Calculated properties

In3Sb2 in P-3m1; OFR2; density of states within about 0.2 eV of the Fermi energy: 0.359 states/eV per atom
hafnium titanium telluride HfTi2Te6 in P-31m; HSE06+D3(BJ); density of states within about 0.2 eV of the Fermi energy: 0.284 states/eV per atom
GaAl3N2Sb2 in P3m1; MS1 (remark: doubtful: it relaxed to a cell whose proportions differ from the given one's by over 8%); density of states within about 0.2 eV of the Fermi energy: 0.323 states/eV per atom
sodium gold chloride NaAu2Cl3 in I4/mmm, cell parameters taken from NaAg2Cl3; MS0; density of states within about 0.2 eV of the Fermi energy: 0.195 states/eV per atom
intermetallic NbCo3Al2 in P4/mmm; v2-sregTM; density of states within about 0.2 eV of the Fermi energy: 0.489 states/eV per atom
ZrNbCN in Pmma; HSE06; density of states within about 0.2 eV of the Fermi energy: 0.160 states/eV per atom
Rh2CuAl5 in Pm; HSE06; density of states within about 0.2 eV of the Fermi energy: 0.213 states/eV per atom
Ni3Sn in P63/mmc; r2SCAN; density of states within about 0.2 eV of the Fermi energy: 0.579 states/eV per atom; relative energy vs. the Pm-3m polymorph: 1.94 meV per atom
lanthanum nickel copper silicide LaNiCuSi2 in I-4m2, cell parameters taken from ZrNiCuSi2; LDA; density of states within about 0.2 eV of the Fermi energy: 0.549 states/eV per atom
neodymium ruthenium silicide NdRuSi3 in I4mm; PBEsol; density of states within about 0.2 eV of the Fermi energy: 1.255 states/eV per atom; degree of spin polarisation around EF: 65.42 %; largest local spin magnetic moment μ_spin: 3.118 μB
intermetallic CdTi in P-6m2, cell parameters taken from MgTi; optB88-vdW; density of states within about 0.2 eV of the Fermi energy: 0.796 states/eV per atom
niobium ruthenium silicide NbRuSi in P-6m2, (10-10) biaxial strain, ε∥ = +3%, ε⊥ = 0; PBEsol; density of states within about 0.2 eV of the Fermi energy: 0.567 states/eV per atom; mean Fermi speed: 4.993 10⁵ m/s; E_strain: 39.81 meV per atom; average in-plane stress (σxx + σyy)/2 (tensile > 0): 13.55 GPa
PtPdGeSi in Pmn21; WC; density of states within about 0.2 eV of the Fermi energy: 0.266 states/eV per atom
intermetallic VPd3Cu2 in P4/mmm; r2SCAN; density of states within about 0.2 eV of the Fermi energy: 0.752 states/eV per atom; intraband plasma frequency ωp (isotropic average): 5.197 eV; intraband plasma energy for polarisation parallel to the basal plane: 5.619 eV; Drude plasma energy ħω_p along the c axis: 4.228 eV; ρ0λ averaged over transport directions: 8.408 10⁻¹⁶ Ω m²; basal-plane ρλ: 6.937 10⁻¹⁶ Ω m²
Sr2IrRuFe2Sn4 in C222; r2SCAN; density of states within about 0.2 eV of the Fermi energy: 0.517 states/eV per atom; degree of spin polarisation around EF: 3.02 %; largest local spin magnetic moment μ_spin: 3.027 μB
intermetallic Pd2InGa in P4/mmm; HISS; density of states within about 0.2 eV of the Fermi energy: 0.279 states/eV per atom; mean Fermi speed: 10.19 10⁵ m/s; isotropic shear modulus μ (Hill approximation): 43.35 GPa; polycrystalline Young's modulus (Hill): 118.2 GPa; second-order elastic constant C11: 185.3 GPa; second-order elastic constant C12: 126.1 GPa
intermetallic Sr2NaLaIr in P4/mmm, cell parameters taken from Sr2CaLaIr; revTPSS; density of states within about 0.2 eV of the Fermi energy: 0.609 states/eV per atom
indium lithium iodide In4LiI5 in R-3m, cell parameters taken from Ag4LiI5; HSE06; density of states within about 0.2 eV of the Fermi energy: 0.017 states/eV per atom
intermetallic SrMg2Y in Fm-3m; TPSS; density of states within about 0.2 eV of the Fermi energy: 1.061 states/eV per atom; mean Fermi speed: 3.314 10⁵ m/s
intermetallic NbRuIrCo in Pmmm; HSE06; density of states within about 0.2 eV of the Fermi energy: 0.426 states/eV per atom; mean Fermi speed: 6.657 10⁵ m/s
Cu3Au-type Ni3In, uniaxial [110] strain of +2%; r²SCAN-L; density of states within about 0.2 eV of the Fermi energy: 0.825 states/eV per atom; mean Fermi speed: 2.648 10⁵ m/s; degree of spin polarisation around EF: -62.47 %; largest local spin magnetic moment μ_spin: 0.309 μB
hafnium tantalum carbide HfTa2C3 in Immm; MS2; density of states within about 0.2 eV of the Fermi energy: 0.272 states/eV per atom
hexagonal WN in P-6m2, under biaxial strain of +1% in the (10-10) plane; r2SCAN; density of states within about 0.2 eV of the Fermi energy: 0.506 states/eV per atom; mean Fermi speed: 7.237 10⁵ m/s; E_strain: 5.139 meV per atom; average in-plane stress (σxx + σyy)/2 (tensile > 0): 7.963 GPa
intermetallic Cu2Al3 in P-3m1; optPBE-vdW; density of states within about 0.2 eV of the Fermi energy: 0.297 states/eV per atom